First-principles data

formula & space group & system & method & remark & result \\
\hline
tetragonal intermetallic HfZr₄Ag & P4/mmm, tetragonal & - & DFT (PBEsol) & - & N(E) within ~0.2 eV of E_F 1.066 states/eV per atom; G_VRH 37.92 GPa; Hill-averaged Young's modulus 101.5 GPa; elastic stiffness c11 158.9 GPa; elastic stiffness c12 52.83 GPa; elastic stiffness c13 95.63 GPa \\
tetragonal ZrGeSb & P4/nmm, tetragonal & +2% uniaxial strain along [001] & hybrid DFT (HSE06) & - & N(E) within ~0.2 eV of E_F 0.287 states/eV per atom; strain energy E_s 4.907 meV/atom; stress along the uniaxial loading direction (positive for tension) 3.860 GPa \\
orthorhombic Y₂Fe₄Si₃Ge & Amm2, orthorhombic & - & DFT (r2SCAN) & - & N(E) within ~0.2 eV of E_F 0.809 states/eV per atom \\
hexagonal niobium aluminum nitride (Nb₂AlN) & P6₃/mmc, hexagonal & - & DFT (PBEsol) & - & N(E) within ~0.2 eV of E_F 0.286 states/eV per atom; G_VRH 118.5 GPa; Hill-averaged Young's modulus 298.4 GPa; elastic stiffness c11 331.1 GPa; elastic stiffness c12 136.4 GPa; elastic stiffness c13 143.1 GPa \\
RuAgCu2 & Pmm2 & - & DFT (r2SCAN) & - & N(E) within ~0.2 eV of E_F 0.507 states/eV per atom; ⟨v_F⟩ 4.532 10⁵ m/s; directionally averaged bare plasma frequency 5.242 eV; direction-averaged ρλ 10.64 10⁻¹⁶ Ω m² \\
Mn3Pb & Pm-3m & - & DFT-LDA & not the ground state & N(E) within ~0.2 eV of E_F 1.374 states/eV per atom; ⟨v_F⟩ 2.033 10⁵ m/s; spin polarization near the Fermi level -33.98 %; maximum local spin moment 3.360 μB \\
orthorhombic BaAsF & Cmcm, orthorhombic & -2% biaxial strain in the (001) plane & hybrid DFT (HSE06) & doubtful & N(E) within ~0.2 eV of E_F 0.150 states/eV per atom \\
orthorhombic niobium vanadium carbide (NbV₃C₄) & Pmmm, orthorhombic & - & vdW-DF2 & - & N(E) within ~0.2 eV of E_F 0.600 states/eV per atom \\
Si3C & R3m & at 7.5 GPa & HSE03 & doubtful: the result may owe much to the strain of another method's geometry & N(E) within ~0.2 eV of E_F 0.186 states/eV per atom; ⟨v_F⟩ 8.700 10⁵ m/s \\
monoclinic scandium nickel boride (ScNi₂B₂) & C2/c, monoclinic & - & DFT (PBEsol) & - & N(E) within ~0.2 eV of E_F 0.547 states/eV per atom; G_VRH 59.37 GPa; Hill-averaged Young's modulus 159.4 GPa; polycrystalline Poisson's ratio ν (Hill average) 0.342; aggregate compressional wave velocity V_P 6.618 km s⁻¹; polycrystalline shear wave velocity 3.242 km s⁻¹ \\
TiTa2C2 & Immm & - & DFT (r2SCAN) & - & N(E) within ~0.2 eV of E_F 0.431 states/eV per atom \\
L12 PtNi₃ & - & - & AM05 & - & N(E) within ~0.2 eV of E_F 1.705 states/eV per atom; ⟨v_F⟩ 2.489 10⁵ m/s; spin polarization near the Fermi level -62.42 %; maximum local spin moment 0.652 μB \\
orthorhombic tantalum molybdenum nitride (TaMoN₂) & Pmma, orthorhombic & - & HSE12+SOC & - & N(E) within ~0.2 eV of E_F 0.322 states/eV per atom \\
RuB2-type osmium diboride & - & at 3 GPa & DFT (PBEsol) & - & N(E) within ~0.2 eV of E_F 0.205 states/eV per atom; directionally averaged bare plasma frequency 4.602 eV; direction-averaged ρλ 15.03 10⁻¹⁶ Ω m² \\
Mg2ScPt3 & P4/mmm & - & vdW-DF-cx & - & N(E) within ~0.2 eV of E_F 0.298 states/eV per atom \\
orthorhombic titanium niobium carbide (TiNb₂C₂) & Immm, orthorhombic & - & r2SCAN+rVV10 & - & N(E) within ~0.2 eV of E_F 0.451 states/eV per atom \\
cubic rhenium rhodium cobalt silicide (ReRhCoSi) & F-43m, cubic & - & OFR2 & - & N(E) within ~0.2 eV of E_F 1.587 states/eV per atom; ⟨v_F⟩ 1.944 10⁵ m/s; spin polarization near the Fermi level -32.25 %; maximum local spin moment 1.279 μB \\
tetragonal intermetallic HfMnPt₂ & I4/mmm, tetragonal & - & DFT-LDA & - & N(E) within ~0.2 eV of E_F 0.712 states/eV per atom; ⟨v_F⟩ 4.024 10⁵ m/s; spin polarization near the Fermi level -51.05 %; maximum local spin moment 3.291 μB \\
tetragonal intermetallic VW₂Mo₅ & I4/mmm, tetragonal & - & DFT (PBEsol) & - & N(E) within ~0.2 eV of E_F 0.512 states/eV per atom; G_VRH 125.5 GPa; Hill-averaged Young's modulus 327.6 GPa; elastic stiffness c11 444.5 GPa; elastic stiffness c12 224.3 GPa; elastic stiffness c13 175.5 GPa \\
monoclinic tantalum niobium tungsten silicide (TaNbWSi₆) & P2, monoclinic & - & DFT (r2SCAN) & - & N(E) within ~0.2 eV of E_F 0.267 states/eV per atom \\
monoclinic intermetallic Ti₂W & C2/m, monoclinic & - & DFT (r2SCAN) & - & N(E) within ~0.2 eV of E_F 1.422 states/eV per atom \\
trigonal tantalum titanium tin carbide (TaTiSn₂C₄) & P3m1, trigonal & - & DFT-LDA & - & N(E) within ~0.2 eV of E_F 0.212 states/eV per atom \\
rhombohedral yttrium indium sulfide (Y₂In₂S) & R-3m, rhombohedral & +2% biaxial strain in the (0001) plane & r2SCAN+D3(BJ) & - & N(E) within ~0.2 eV of E_F 0.591 states/eV per atom; strain energy E_s 5.585 meV/atom; ⟨σ_∥⟩ (tension positive) 1.644 GPa \\
Nb2MoNi & P4/mmm & - & hybrid DFT (HSE06) & - & N(E) within ~0.2 eV of E_F 0.724 states/eV per atom; ⟨v_F⟩ 3.762 10⁵ m/s \\